| compound | symmetry | system | theory | electron-phonon resistivity at 300 K [uOhm cm] | measured |
|---|---|---|---|---|---|
| tetragonal Ta2SrBaO6 | No. 123 | under +1.2% shear between [001] and [110] | DFT-r2SCAN | 9.9 | - |
| hexagonal Cu2ScMg | No. 194 | - | DFT-PBEsol | 19.8 | - |
| cubic Mo3As | No. 223 | - | DFT-r2SCAN | 22.7 | - |
| trigonal TiSc2N3 | No. 164 | - | DFT-r2SCAN | 24.1 | - |
| TaV2Mo3 | Cmmm | - | DFT-PBEsol | 5.6 | - |
| tetragonal Cu4Ti3Zr | No. 99 | in the unit cell of ZrTi3Au4 | DFT-r2SCAN | 42.5 | - |
| monoclinic ZnCaSi | No. 12 | in the unit cell of CaZnAl | DFT-r2SCAN | 58.9 | - |
| orthorhombic V3ZrB4 | No. 25 | in the unit cell of ZrTa3B4 | DFT-PBEsol | 43.5 | - |
| V2ZnCu | P4mm | on the lattice of V2AuCu | DFT-PBEsol | 40.9 | - |
| orthorhombic Mo4TaNb | No. 65 | - | DFT-PBEsol | 4.3 | - |
| C54 TiGe2 | - | - | DFT-PBEsol | 13.1 | resistivity 20 μΩ cm |
| tetragonal InCu2CaS4 | No. 121 | - | DFT-PBEsol | 97.2 | - |
| TiPtAl2 | P4/mmm | - | DFT-PBEsol | 23.5 | - |
| W2IrNi | Pmmm | on the lattice of W2IrPt | DFT-PBEsol | 22.0 | - |
| orthorhombic Al4CoNiIr2 | No. 65 | - | DFT-r2SCAN | 12.1 | - |
| tetragonal Ga4Pt3Ca | No. 123 | in the unit cell of SrPt3Ga4 | DFT-PBEsol | 20.0 | - |
| tetragonal PtMg2SrGe | No. 107 | - | DFT-r2SCAN | 15.3 | - |
| rhombohedral Ti2Zr2C3 | No. 166 | - | DFT-PBEsol | 59.2 | - |
| CaCu2P2 | P-3m1 | - | DFT-r2SCAN | 24.3 | - |
| trigonal Mo2N | No. 162 | - | DFT-PBEsol | 47.3 | - |
| cubic NbSi | No. 198 | - | DFT-PBEsol | 44.8 | - |
| tetragonal AuBaSi3 | No. 107 | - | DFT-PBEsol | 15.9 | - |
| rhombohedral GaNiMgSr | No. 160 | - | DFT-PBEsol | 20.6 | - |
| hexagonal GaPdO2 | No. 194 | - | DFT-PBEsol | 4.6 | - |